Computed values

At the LDA level, a Zn-for-Ga substitution (Zn_Ga) in Sc6Ga2N in No. 225 (1 in 8) shows a N(E) within ~0.4 eV of EF of 0.830 states/eV per atom.
At the N12 level, ordered BaAg2Sb0.5As1.5 in No. 21 shows a N(E) within ~0.4 eV of EF of 0.311 states/eV per atom.
At the r2SCAN+SOC level, Pd substituting for Ag (next to 10 Ag and 2 Pt) in PtAg8 in I4/mmm (1 in 24) shows a N(E) within ~0.4 eV of EF of 0.269 states/eV per atom.
At the vdW-DF2 level, ordered Y4Ge2.5Sn0.5 in No. 82 shows a N(E) within ~0.4 eV of EF of 0.484 states/eV per atom.
According to AM05+U, Ti3Co in No. 63 has a N(E) within ~0.4 eV of EF of 1.274 states/eV per atom.
At the HSE06 level, an Al-for-Mo substitution (Al_Mo) in W2TiMoTe8 in No. 1 (1 in 4) shows a N(E) within ~0.4 eV of EF of 0.274 states/eV per atom.
At the LDA level, VPt3S2Se6 in No. 6 shows a N(E) within ~0.4 eV of EF of 0.431 states/eV per atom, a spin polarization ratio near the Fermi energy of 51.79 % and a highest spin moment of any atom of 1.494 μ_B.
According to HSE06, a neutral In vacancy defect (Vac_In) (next to 12 Cu, 3 In and 1 Mg) in MgCu8In3 in No. 156 (36-atom cell) has a N(E) within ~0.4 eV of EF of 0.252 states/eV per atom.